Simulation summary

rev-vdW-DF2 gives oxygen interstitial in the subsurface region of Rh(110) (1.6 O/nm², most stable site at depth ≤ 2.15 Å) an O height above the topmost atoms of the clean surface of -2.29 Å, an O–Rh nearest-neighbour distance of 1.95 Å and a Bader charge of the oxygen atom of -0.80 e.

r2SCAN+rVV10 with HSE06 band edges predicts that P on Te's site in trigonal Te (P3121) (remark: this method missed its lab check) has a highest stable charge state of 0.00 e and a lowest value of q among the stable charge states of -1 e.

RPBE//rev-vdW-DF2 gives CH2CH* → CH2* + CH* on Si-terminated TaSi2(10-12) (remark: not checked against measurements; the surface itself rearranges) a reaction energy at infinite separation of the adsorbed species of -0.11 eV.

a collision-limit estimate on r2SCAN-D4//PBE0-D3(BJ) gives the gas-phase reaction ZnH(NEtMe) → ZnH + NEtMe (remark: not checked against measurements) a log10(k∞,max/s⁻¹) at 200 °C of -12.2, a log10(k∞,max/s⁻¹) at 300 °C of -6.9 and a log10(k∞,max/s⁻¹) at 400 °C of -3.2.

PBE0-D3(BJ) gives gaseous ZnMe2(OMe2) a total dipole moment of 2.81 D, a HOMO energy, E_HOMO of -6.71 eV, a theoretical HOMO/LUMO gap, ΔEH-L of 6.39 eV, a zero-point vibrational energy of 398.9 kJ/mol, a standard molar entropy S°_m(298 K) of 432 J/(mol K) and a strongest IR band position (harmonic) of 704 1/cm.

RPBE ΔSCF on r2SCAN+rVV10 geometries predicts that a Si atom (in C2H6NSi; bonded to N, and to 3 Ru of the surface) of reacted SiH3(NMe2) (split into C2H6NSi (on Ru) and 3 × H (on Ru)) on clean Ru(0001) surface (0.99 nm⁻² coverage) (remark: its lab check passed, but had no case like this; other products may be lower) has a Si 2p3/2 core-level binding energy relative to EF (calibrated against one experimental peak) of 99.58 eV.

r2SCAN-D4//ωB97X-D3(BJ) gives the gas-phase formation of TaClF4 and Al(CH3)2F from TaF5 and Al(CH3)2Cl via ligand exchange (remark: not checked against measurements) a H(products) − H(reactants) at 298 K of 8.1 kJ/mol.

ωB97M-V//r2SCAN+rVV10 predicts that the reaction MoO2Cl2 → MoO2Cl* + Cl* on a-HfO2 with a surface OH coverage of 6.7 per nm² (1.19 nm² periodic slab model) (remark: r2SCAN+rVV10 missed its lab check on barriers; a higher saddle may lie on the way; one patch of a glass that a learned potential made; other bonds change too; the saddle may be that of another motion) has an activation energy Ea referenced to the adsorbed state of 0.26 eV and a ΔE‡ relative to the separated reactants of -1.60 eV.

LDA on r2SCAN+rVV10 geometries predicts that an isolated slab with 6 metal-atom layers built from bulk ferroelectric Pca21 HfO2 in the (100) orientation (polar axis c, 1×2 cell, bare, doped with 1 Si for Hf per 51 Å² cell, dopants in the outermost cation layer) (remark: the same calculation in r2SCAN+rVV10 missed its lab check; the doped film is only metastable; includes the doped film's leaving its phase with the dopants in the middle) has a ΔE_seg of Si from the film centre (favourable if < 0) of -0.374 eV per Si.

transition-state theory on rev-vdW-DF2//r2SCAN+rVV10 predicts that the reaction Hf(NMe2)4 → C8H23HfN4* + H* (by C-H scission; Hf(NMe2)4 = tetrakis(dimethylamido)hafnium) at a full inhibitor layer of acetic acid (bound by AcOH → C2H3O2* + ½ H2; 6.7 per nm²), less one molecule per cell, on clean Cu(111) surface (1.48 nm² surface unit cell, gas-phase pressure of 10 Pa) (remark: not checked against measurements; with estimated vibrations) has an activation energy for reaction out of the adsorbed state from the Arrhenius equation at 250 °C of 1.12 eV, a lg(k/s⁻¹) for the reaction starting from the adsorbed state, 250 °C of -0.9 and a log10 of the reactive sticking coefficient at 250 °C of -15.4.

r2SCAN+rVV10 with PBEsol's Born charges and ε∞ gives (La, H) co-doped rutile TiO2 (1 Ti-site La and 1 interstitial H in 8 f.u.) (minimum-energy configuration among those tried, relaxed to σ = 0, SG P1, ideal rutile axes a ≤ b, one domain, 0 K, constant strain) (remark: this method missed its lab check; the rutile cell is partly reconstructed; undoped rutile TiO2 comes out much too soft) an isotropic average of the static dielectric tensor of 40.2, an a-axis static dielectric constant of 33.0, a static dielectric constant along b of 33.4 and a c-axis static κ of 54.2.

HSE06 on r2SCAN geometries gives hydrogen-doped R3m InGaZnO4 with a dopant concentration of 3.1×10²¹ cm⁻³ (6.25% of the oxygen sites) (crystal with Ga and Zn in separate layers, periodic array of neutral dopants, site beside 1 Ga and 3 Zn, at the undoped r2SCAN lattice, no spin-orbit coupling) (remark: not checked against measurements) a Fermi energy referenced to the CBM (RBA, dopant-free host, same electron density) of 2.006 eV and a DOS at the Fermi level in the rigid-band approximation (undoped host, same electron density) of 3.2e+21 per eV per cm³.

scalar-relativistic CCSD(T) predicts that the K + K system (two neutral atoms in free space) (collision: head-on, energy: CM frame, electronic state: lowest found) (remark: not checked against measurements) has a r_min at 1000 eV of 0.4689 Å and a r_min at 3000 eV of 0.3039 Å.

r2SCAN-D4//ωB97X-D3(BJ) gives the gas-phase EI fragmentation pathway MoF3Cl2 + e⁻ → MoF2Cl2 + F⁺ + 2e⁻ (remark: not checked against measurements) a 0 K thermochemical limit for the reaction of 21.51 eV.

B3LYP-D4/C-PCM gives the first intermediate in the aqueous cleavage of the Ge-S bond of Ge(OH)3-SGeH3 (a cluster model of sulfur-passivated germanium) by HF with H3O⁺ (3 further explicit waters, etchant at 1 mol/L, its parts already together, associative path; at this point: adduct) a Ge-S bond distance (bond to the leaving group) of 2.224 Å, a Ge–F bond distance (new bond) of 1.999 Å and an angle between the newly formed bond and the leaving-group bond of 85 °.

rev-vdW-DF2//r2SCAN+rVV10 gives the reaction 1/2 H2(g) → H(surface) on clean p(2×2)-reconstructed Si(100) surface with asymmetric (buckled) dimers after uptake of 3.4 H atoms/nm² (in-plane supercell area: 1.18 nm2) (remark: r2SCAN+rVV10 missed its lab check on metals) a cumulative average reaction energy up to this coverage, starting from zero of -0.93 eV and a mean ΔE_rxn from 1.7 nm⁻² up to this coverage of -0.94 eV.

ωB97X-D3(BJ) predicts that gaseous TeI4 (name: tellurium tetraiodide) has a net atomic charge of tellurium in the Hirshfeld scheme of 0.42 e, a lowest I Hirshfeld atomic charge of -0.25 e and a most positive iodine Hirshfeld atomic charge of 0.04 e.

PBEsol predicts that TiO2 in the anatase structure with Ti-site substitution of 1 Hf per 8 f.u. ((001) film at +2% biaxial strain, space group P2, the ideal anatase cell's axes a ≤ b, single domain at 0 K and fixed strain) (remark: the same calculation in r2SCAN+rVV10 missed its lab check; the cell is polar, so this may be a frozen ferroelectric's response) has a smallest principal static dielectric constant εs,min of 29.7, a middle eigenvalue of ε_static of 88.6 and a maximum static dielectric eigenvalue ε_max of 108.

r2SCAN gives interstitial O in amorphous In-Ga-Zn oxide (In:Ga:Zn = 3:2:1) (charge -2, as an oxide ion, with O bonded to Ga at 1.88 Å, Ga at 1.97 Å, In at 2.14 Å) (remark: a learned potential made the glass) a harmonic wavenumber of the highest localised defect vibration (host immobilised) of 568 1/cm and a Bader partial charge on that oxygen of -1.31 e.

ωB97M-V//ωB97X-D3(BJ) gives the reaction InBr3(CO)(g) + e⁻ → InBr2(CO)⁺(g) + Br(g) + 2e⁻ (remark: not checked against measurements) a 0 K thermochemical limit for the reaction of 10.67 eV.

optB88-vdW//rev-vdW-DF2 gives the reaction Ti(CH3)2Cp2* → Ti(CH3)2(Cp)* + (Cp)* on Si-terminated C54-TiSi2(111) (remark: the same calculation in rev-vdW-DF2 missed its lab check; a much lower path may exist; DFT didn't follow the whole path) an activation barrier relative to the adsorbed reactant of 1.14 eV and an energy of the activated complex relative to the reactant in the gas phase of 0.33 eV.

HSE06 on r2SCAN geometries gives a Ga atom (bonded to 4 O; 3.09 Å from the defect) at an O vacancy holding one H (charge -1; as H on metal; the missing O was bonded to 2 In, 1 Ga and 1 Zn; nearest metals Zn at 1.6 Å, In at 2.0 Å, In at 2.7 Å, Ga at 3.3 Å and Zn at 3.4 Å) in underdense amorphous InGaZnO4 of density 5.53 g/cm³ (remark: such values missed their lab check; a learned potential made the glass; metals trap two of the electrons, and in HSE06 such forms are almost never as stable as charge +1; includes a lasting rearrangement of the glass) a C_Q(⁷¹Ga) of 18.7 MHz.

HSE06 on r2SCAN+rVV10 geometries predicts that rock salt Zn0.67Mg0.33O with uncompensated vacancies on 2.08% of the O sites (fully relaxed, single Zn32Mg16O47 SQS) (remark: the same calculation in r2SCAN+rVV10 missed its lab check) has an energy relative to the wurtzite phase of 125.5 meV per formula unit.

ωB97M-V/C-PCM//B3LYP-D4 gives the aqueous cleavage of the Ge-O bond of GeCl3-OGeH3 (a cluster model of GeO2) by HCl (3 further explicit waters, etchant at 1 mol/L, its parts already together, an alternative to the lowest path found, associative path) (remark: this method missed its lab check) a Gibbs free energy barrier at 25 °C (largest rise from the reactants or any preceding minimum) of 52.1 kJ/mol.

PBEsol predicts that SrAg2Si2 (I4/mmm) (relaxed using the r2SCAN functional) has a ρλ along the a axis at constant λ of 17.5 ×10⁻¹⁶ Ω m², a product of bulk resistivity and electron mean free path for current along c, with constant mean free path of 12.5 ×10⁻¹⁶ Ω m² and a resistivity-mean free path product ρλ in the constant-λ approximation (from the orientationally averaged conductivity) of 15.4 ×10⁻¹⁶ Ω m².

ωB97M-V//ωB97X-D3(BJ) predicts that the loss of one Rh atom from Rh(OAc) to give OAc in the gas phase (remark: not checked against measurements; a ground state's spin is unsure; an atom's spin-orbit lowering may be too small) has a bond cleavage energy at 0 K of 3.85 eV.

PBEsol predicts that (Ga, F) co-substituted perovskite SrHfO3 (1 Ga on Hf sites and 1 F on O sites per 8 formula units) (most stable configuration found, fully relaxed, P1 symmetry, pseudocubic a ≤ b ≤ c, clamped single-domain values at 0 K) (remark: the same calculation in r2SCAN+rVV10 missed its lab check) has a smallest principal static dielectric constant εs,min of 24.0, a middle eigenvalue of ε_static of 26.6 and a maximum static dielectric eigenvalue ε_max of 33.1.

r2SCAN+rVV10 gives (cyclopentadienyl)tris(dimethylamido)hafnium adsorbed on a full inhibitor layer of 1,2,4-triazole (bound by triazole + OH* → C2H2N3* + H2O; 3.4 per nm²), less one molecule per cell, on a-SiO2 with a surface OH coverage of 4.1 per nm² (1.45 nm² periodic slab model) (remark: one patch of a glass that a learned potential made; the slab has a lower form) a d(Hf_mol···H_inh), shortest of 3.18 Å, a h(Hf) of the precursor above the uppermost heavy atom of the unperturbed layer of 1.7 Å and a Bader net charge of the adsorbate of 0.04 e.

r2SCAN on r2SCAN+rVV10 geometries gives the reaction Si-H + H2 → Si-H + H2 of one molecule with one Si-H bond in amorphous SiCN:H with a hydrogen content of 39 at.% (simulation cell Si36N22C28H54) (for a single site chosen for its low-energy product, bond length 1.46 Å, the Si under attack bound to 1 H and 3 N and the departing H to 1 Si) (remark: the same calculation in r2SCAN+rVV10 missed its lab check on reaction energies; the glass is a bond-switching model; an exchange, so it measures only a rearrangement of the glass) a reaction energy ΔE (from the isolated molecule and bare glass, byproduct released as gas, negative if favorable) of -0.39 eV.

rev-vdW-DF2 gives gaseous Pd(C9H5F5NO)2 (C9H5F5NO has SMILES [O-]C(=Cc1ccccn1)C(F)(F)C(F)(F)F) (from the crystal with space group P21/c, 2 formula units per primitive cell) a total dipole moment of 1.28 D, an average length of the Pd–O bonds of 1.990 Å and an average length of the Pd–N bonds of 2.054 Å.

r2SCAN gives the Mo interstitial (Mo_i) in 4H-silicon carbide (4H polytype, charge 0, atom: Si with 4 C at 1.79 to 1.88 Å, 4.0 Å from the defect) a Si Bader charge q (ground state) of 2.78 e and a defect-induced change in the Bader charge on silicon of 0.04 e.

r2SCAN+rVV10 with HSE06 band edges predicts that a Fe dopant on a W site (Fe_W) in 2H-tungsten diselenide (remark: this method missed its lab check on levels) has a zero-phonon line (ZPL) for hole capture at q = -1 of 0.77 eV, a Franck–Condon shift for hole capture at charge -1 of 0.01 eV and a spectral width of the emission at room temperature (h⁺ capture, initial q = -1) of 0.05 eV.